{"compound": "lutetium oxybromide", "system": "two-dimensional crystal, two layers, parallel, Br over Br", "method": "HSE06+D3", "ionization energy [eV]": 7.98}
{"compound": "scandium(III) selenide", "system": "two-dimensional crystal, two layers, parallel, Se over Se", "method": "N12-SX", "ionization energy [eV]": 6.80}
{"compound": "gallium(II) selenide", "system": "two-dimensional crystal, two layers, parallel, Se over a deeper Se", "method": "DFT-LDA", "ionization energy [eV]": 5.57}
{"compound": "cadmium(II) bromide", "system": "two-dimensional crystal, two layers, turned 180°, Br over Cd", "method": "r2SCAN+D3(BJ)", "ionization energy [eV]": 7.58}